Simulation summary

r²SCAN predicts that the Na-Au-Bi compound NaAuBi (space group F-43m) has a net magnetic moment μ of 0.00 μB per atom.
r2SCAN+rVV10 gives the Sr-Hg-Sn compound SrHgSn (space group P6_3mc) a net magnetic moment μ of 0.00 μB per atom.